Computed values

When the (001) surface of AgBi3O2(PO4)2 (P1) (ending in Ag over O, from the bulk band edges) is calculated with r2SCAN meta-GGA, the electron affinity χ is 2.74 eV.
We ran r2SCAN with HSE06 band edges on the Sᵢ defect in Cd₄ZnS₅ (No. 160) and found that its unpaired-spin count for q = +2 is 0.00, its unpaired-spin count for q = +1 is 1 and its unpaired-spin count for q = 0 is 0.00.
We ran r2SCAN meta-GGA on stannite-type Cu₂MnSnS₄ and found that its enthalpy of formation is -0.60 eV per atom.
We ran r2SCAN with HSE06 band edges on Er on La's site in La2NBr2F (Ibam) (in the growth that favours it most) and found that its formation energy with the Fermi level at midgap is 0.46 eV.
We ran HSE06 hybrid DFT on the Nb_V defect in shcherbinaite (V₂O₅) and found that its transition level ε(+3/+2) measured from the VBM is 0.95 eV, its transition level ε(+3/+2) measured down from the CBM is 2.43 eV, its transition level ε(+2/0) measured from the VBM is 1.01 eV and its transition level ε(+2/0) measured down from the CBM is 2.36 eV.
When Te vacancy in CaYCuTeSe2 (Cmcm) (in the growth that favours it most) is calculated with r2SCAN+rVV10 with HSE06 band edges (remark: further charges may be stable), the E_f(q = +2, EF = E_VBM) is 2.09 eV, the E_f(q = +1, EF = E_VBM) is 2.65 eV and the E_f(q = 0, EF = E_VBM) is 2.92 eV.
We ran r2SCAN+rVV10 on Ag₂Te₃S(001) (No. 9) (outermost layer a half layer of Te, subsurface Te and S and, on the other side, outermost layer a half layer of Te, subsurface Ag) and found that its mean specific surface energy is 0.45 J/m^2 and its half the trace of the mean surface stress tensor (tensile positive) is 0.2 N/m.
When SrAu₂Al(101) (No. 62) (outermost layer Au, subsurface Sr and Au) is calculated with r2SCAN meta-GGA, the vertical relaxation of surface gold (negative towards the centre of the slab) is -0.17 Å.